PBEsol predicts that NbMo₂ [I4/mmm, #139] has a DOS near E_F (about ±0.2 eV) of 0.503 states/eV per atom, a Fermi velocity averaged over the Fermi surface of 7.587 10⁵ m/s, a G_VRH of 104.6 GPa, a polycrystalline Young's modulus (Hill) of 274.9 GPa, an elastic stiffness coefficient c11 of 441.2 GPa and an elastic stiffness coefficient c12 of 153.1 GPa.